Computed values

r²SCAN+rVV10 predicts that the etch step (*O)3SiF + CF2(g) → (*O)2SiF-CF2-*O (CF2 inserting into the Si-O back bond) on amorphous SiO₂ with a surface OH concentration of 4.1 × 10¹⁴ cm⁻² (at a site with one Si that starts bonded to F at 1.56, O at 1.61, O at 1.62 and O at 1.63 Å, whose 1.61 Å bond breaks, 1.45 nm² cell) (remark: this method missed its lab check on barriers; one patch of a glass that a learned potential made; one site of one small amorphous model; the surface is metastable, as it has a lower form) has an activation energy from the adsorbed state of 0.55 eV, a TS energy relative to isolated reactants of 0.07 eV and a backward activation energy Ea,b of 0.78 eV.
rev-vdW-DF2//r²SCAN+rVV10 gives the reaction SnCl3* → SnCl2* + Cl* (decomposition of an adsorbed fragment; the group's Cl moves to a surface Si atom that is three or more bonds from its site, and its Sn atom bonds to a surface Si atom that is three or more bonds from its site) at the two atoms of one dimer (Si-SnCl3 and Si-Cl) on Si(001) 2×1 surface without co-adsorbates (lateral cell area of 2.36 nm²) (remark: r2SCAN+rVV10 missed its lab check on barriers; a higher saddle may lie on the way; the saddle covers only a later part of the step; the surface rearranged as it relaxed) a barrier height with respect to the start of the path of 0.16 eV, a ΔE‡_rev of -0.02 eV and a ΔE‡_overall, largest rise from any state to a subsequent one of 0.18 eV.